Calculated properties

r2SCAN run on Tl2Ru2O7 (Fd-3m) finished: Ru spin moment magnitude (with SOC) = 1.10 Bohr magnetons
r2SCAN+U+rVV10 run on RbCu2SnCl8 (P-1) finished: Cu spin moment magnitude (with SOC) = 0.32 Bohr magnetons
r2SCAN run on Fe6RhPt (P4/mmm) finished: Rh spin moment magnitude (with SOC) = 1.01 Bohr magnetons, Pt spin moment magnitude (with SOC) = 0.56 Bohr magnetons, total spin moment (SOC included) = 19.08 μB per formula unit
r2SCAN+rVV10 run on RbAgReBr6 (P-31c) finished: Re spin moment magnitude (with SOC) = 1.90 Bohr magnetons
r2SCAN run on Gd2Co2I (P-6m2) finished: Gd spin moment magnitude (with SOC) = 7.26 Bohr magnetons, Co spin moment magnitude (with SOC) = 1.64 Bohr magnetons
r2SCAN+U run on CdSnVF6 (P-31c) finished: V spin moment magnitude (with SOC) = 2.29 Bohr magnetons, total spin moment (SOC included) = 3.00 μB per formula unit
r2SCAN run on BiCuF6 (Fm-3m) finished: Cu spin moment magnitude (with SOC) = 1.11 Bohr magnetons
r2SCAN+U+rVV10 run on KSnVCl6 (P312) finished: V spin moment magnitude (with SOC) = 1.80 Bohr magnetons, total spin moment (SOC included) = 2.00 μB per formula unit